r2SCAN+rVV10 gives the reaction O-H* + WF6 → O-WF5* + HF at a full inhibitor layer of acetic acid (bound by AcOH + OH* → C2H3O2* + H2O; 3.4 per nm²) on non-crystalline SiO₂ with 4.1 surface OH groups per square nanometer (simulation cell cross-section 1.45 nm²) (remark: one patch of a glass that a learned potential made; the slab has a lower form) a Bader charge of the reacting O atom at the transition state of -1.42 e, a Bader charge of the reacting H atom at the transition state of 0.70 e, a Bader charge of the reacting W atom at the transition state of 3.45 e and a Bader charge of the reacting F atom at the transition state of -0.70 e.
r2SCAN+rVV10 gives the reaction O-H* + Hf(MeCp)2Me(OMe) → O-Hf(MeCp)2(OMe)* + CH4 (Hf(MeCp)2Me(OMe) = methoxo(methyl)bis(methylcyclopentadienyl)hafnium) at a full inhibitor layer of butylphosphonic acid (bound by BuPO3H2 + OH* → PC4H10O3* + H2O; 3.3 per nm²), less one molecule per cell, on non-crystalline HfO₂ with 6.7 surface OH groups per square nanometer (simulation cell cross-section 1.19 nm²) (remark: an unconfirmed saddle; one patch of a glass that a learned potential made) a Bader charge of the reacting O atom at the transition state of -1.25 e, a Bader charge of the reacting H atom at the transition state of 0.42 e, a Bader charge of the reacting Hf atom at the transition state of 2.29 e and a Bader charge of the reacting C atom at the transition state of -0.49 e.
r2SCAN+rVV10 gives the reaction O-H* + Mo(NMe2)4 → O-Mo(NMe2)3* + HNMe2 (Mo(NMe2)4 = tetrakis(dimethylamido)molybdenum) at a full inhibitor layer of (dimethylamino)trimethylsilane (bound by SiMe3(NMe2) + H* → SiC3H9* + C2H7N; 2.7 per nm²), less one molecule per cell, on amorphous Al2O3 with 7.2 OH per nm² (1.11 nm² cell) (remark: its electronic state is in doubt; one patch of a glass that a learned potential made; the slab has a lower form) a Bader charge of the reacting O atom at the transition state of -1.46 e, a Bader charge of the reacting H atom at the transition state of 0.57 e, a Bader charge of the reacting Mo atom at the transition state of 1.96 e and a Bader charge of the reacting N atom at the transition state of -1.18 e.
r2SCAN+rVV10 predicts that the etch step HCl(g) → Cl (on 1 Ga) + H (on 1 F) (HCl splitting its H-Cl bond, starting over Ga and O) on fluorinated β-Ga2O3(010), with 2.9 terminal F and 8.7 bridging F per nm² (supercell cross-section 1.37 nm²) (remark: the path only exchanges a proton, and ends with the molecule whole; the surface is metastable, as it has a lower form; charges from the smooth valence density) has a Bader charge of the reacting O atom at the transition state of -1.27 e, a Bader charge of the reacting Ga atom at the transition state of 2.01 e, a Bader charge of the reacting Cl atom at the transition state of -0.48 e and a Bader charge of the reacting H atom at the transition state of 0.54 e.
r2SCAN+rVV10 gives the reaction EtOH → OEt* + H* (by O-H scission; EtOH = ethanol) on bare Ru(0001) (1.01 nm² cell) a Bader charge of the reacting O atom at the transition state of -1.03 e and a Bader charge of the reacting H atom at the transition state of 0.10 e.
r2SCAN+rVV10 gives the reaction [C2H3O2]* + Ru(tmm)(CO)3 → [C2H3O2]Ru(tmm)(CO)2* + CO (Ru(tmm)(CO)3 = tricarbonyl(trimethylenemethane)ruthenium) at a full inhibitor layer of acetic acid (bound by AcOH → C2H3O2* + H*; 3.2 per nm²), less one molecule per cell, on bare C54-TiSi2(001) (1.57 nm² cell) (remark: an unconfirmed saddle; the slab has a lower form) a Bader charge of the reacting O atom at the transition state of -1.22 e, a Bader charge of the reacting Ru atom at the transition state of 0.88 e and a Bader charge of the reacting C atom at the transition state of 0.70 e.
r2SCAN+rVV10 gives the reaction O-H* + O-Zr(C5H5)(NMe2)2* → (O)2Zr(C5H5)(NMe2)* + HNMe2 (later ligand exchange; following O-H* + ZrCp(NMe2)3 → O-Zr(C5H5)(NMe2)2* + HNMe2; the grafted Zr is bonded to two O of the surface) on hydroxylated m-ZrO₂(1̄11) (4.5 bridging OH nm⁻²) (periodic surface cell, 1.33 nm²) a Bader charge of the reacting O atom at the transition state of -1.31 e, a Bader charge of the reacting H atom at the transition state of 0.56 e and a Bader charge of the reacting N atom at the transition state of -1.21 e.